Simulation summary

r2SCAN+rVV10 run on SiO2 (amorphous), reaction Si-O + H2 → Si-H + H-O of one molecule with one Si-O bond, at one 1.63 Å bond picked as typical, with the attacked Si bonded to 4 O, and the leaving O to 2 Si at an angle of 128° to the bond, with the molecule beside it, before it reacts (remark: a learned potential made the glass) finished: Bader charge of the attacked Si = 3.26 e, Bader charge of the leaving O = -1.64 e, Bader charge of the molecule's attacking H = 0.01 e, Bader charge of the transferred H = -0.01 e
r2SCAN molecular dynamics run on dimerized Si(100) (2×1) precovered with one H per dimer atom and loaded with an additional 1.7 HF per nm², recoil ejection of SiF2 from the surface, kick along the outward normal to the group SiF2 as a whole, which has 2 Si-Si bonds to the surface and whose Si lies 1.38 Å below the highest atom, 1.18 nm² cell at 0 K, one trajectory after a recoil of 5.86 eV finished: rise of the SiF2 (at 13.3 fs) = 0.53 Å, rise of the SiF2 (at 26.8 fs) = 1.01 Å, rise of the SiF2 (at 46.3 fs) = 1.53 Å, rise of the SiF2 (at 77.8 fs) = 2.01 Å, rise of the SiF2 (at 136.3 fs) = 2.51 Å, rise of the SiF2 (at 200.8 fs) = 3.01 Å
DFT-HSE06 run on rutile GeO2, pair made of an O vacancy and a N atom occupying an O lattice site (VO–NO), in its lowest form at each charge (remark: not checked against measurements) finished: change in formation energy at a hydrostatic volume change of -1.5% (charge +1, Fermi level at the valence band top) = 81 meV, change in formation energy at a hydrostatic volume change of +1.5% (charge +1, Fermi level at the valence band top) = -91 meV, change in formation energy at -2% biaxial strain in the (001) plane (charge +1, Fermi level at the valence band top) = 87 meV, change in formation energy at +2% biaxial strain in the (001) plane (charge +1, Fermi level at the valence band top) = -178 meV, change in formation energy at -1% strain under uniaxial stress along [100] in the most favourable orientation (charge +1, Fermi level at the valence band top) = 8 meV, change in formation energy at +1% strain under uniaxial stress along [100] in the most favourable orientation (charge +1, Fermi level at the valence band top) = -28 meV
detailed balance with unit sticking on rev-vdW-DF2 run on MoO2Br2 adsorbed on Mo/N-terminated β-Mo2N(001) (remark: this method missed its lab check on binding energies) finished: log10 of the desorption rate constant in s⁻¹ (200 °C) = -39.1, log10 of the desorption rate constant in s⁻¹ (300 °C) = -29.0, log10 of the desorption rate constant in s⁻¹ (400 °C) = -22.0
harmonic transition-state theory on RPBE//rev-vdW-DF2 run on elementary step N2_ads → 2 N_ads at the Al-terminated RuAl(100) surface (remark: the reactant is unbound in this method, so this means little) finished: log10 of the forward rate constant in s⁻¹ (200 °C) = 1.9, log10 of the forward rate constant in s⁻¹ (300 °C) = 3.9, log10 of the forward rate constant in s⁻¹ (400 °C) = 5.3
DFT-HSE06 run on ZrO2/SiO2 (IL)/Si(001), Zr atom (bonded to 6 O at 1.98 to 2.38 Å; 3.7 Å into the amorphous ZrO2 from the SiO2/ZrO2 interface nearest the channel's lower face) in a stack (remark: one small model of the interface) finished: intrinsic-atomic-orbital (IAO) charge of Zr (ground state) = 1.61 e
ωB97M-V//r2SCAN+rVV10 with a CCSD(T) cluster correction run on otherwise hydrogen-terminated 4H-SiC(0001) surface with steps one bilayer high, reaction C2H4(g) → C2H4* (addition to dangling bonds; one C atom bonds to the bare site) at a bare C atom at a step's edge, a neighbouring C bears H, 2.62 nm² cell (remark: r2SCAN+rVV10 missed its lab check on barriers) finished: activation barrier (from the adsorbed state) = 0.44 eV, transition-state energy (relative to the separated reactants) = 0.16 eV, reverse barrier = 0.67 eV, overall barrier (largest rise from any state to a later one) = 0.44 eV
harmonic transition-state theory on optB88-vdW//rev-vdW-DF2 run on dissociation AlH2(Me-amd)* → AlH2* + Me-amd* on the Al/Ir-terminated IrAl(110) surface, Me-amd: N,N'-dimethylacetamidinate (remark: the same calculation in rev-vdW-DF2 missed its lab check on barriers; a bond is so stretched that an adsorbate may be little more than its pieces; the barrier may be far too high, as the path may not begin at the reactant's lowest pose; DFT didn't follow the whole path) finished: log10 of the forward rate constant in s⁻¹ (200 °C) = -8.0, log10 of the forward rate constant in s⁻¹ (300 °C) = -4.8, log10 of the forward rate constant in s⁻¹ (400 °C) = -2.6, log10 of the backward rate constant in s⁻¹ (300 °C, per site at unit coverages) = 5.7